First-principles data

a free-standing (110) film of 3 cation layers cut from cubic (Fm-3m) HfO2, bare, held to its symmetry / PBEsol on r²SCAN+rVV10 geometries (remark: not checked against measurements; keeps its phase only while its symmetry is held) / surface energy (mean of both faces): 1.85 J/m2 / energy relative to the bulk monoclinic (P21/c) phase: 1585.1 meV per cation / magnitude of the difference between its faces' vacuum levels: 0.00 eV
gas-phase ion-pair formation e⁻ + MgH(OEt) → MgH⁺ + OEt⁻ + e⁻ / ωB97M-V//ωB97X-D3(BJ) (remark: not checked against measurements) / thermochemical threshold energy at 0 K: 9.44 eV